| compound | case | method | remark | migration barrier of the pair of substitutional F and a vacancy on Rh sites (along [-101]) [eV] | migration barrier of the pair of substitutional F and a vacancy on Rh sites (along [1-21]) [eV] | migration barrier of the interstitial F (along [-101]) [eV] | migration barrier of the interstitial F (along [1-21]) [eV] |
|---|---|---|---|---|---|---|---|
| interface diffusion of F along the Rh(111)‖3C-SiC(111) coincidence interface (Si-terminated 3C-SiC) | coincidence-site match of 4:3 surface cells, θ = 30°, SiC strain 0.7%, 0.7% | RPBE | the same calculation in r2SCAN missed its lab check; an idealized interface | 2.24 | 2.24 | 0.88 | 0.88 |
| fluorine diffusion along the coincidence-site-lattice interface between rhodium (111) and titanium-terminated TiN(111) | coincidence-site match of 16:13 surface cells, θ = 13.9°, TiN strain -0.4%, -0.4% | r2SCAN | this method missed its lab check; an idealized interface | 2.25 | 2.25 | 1.90 | 1.90 |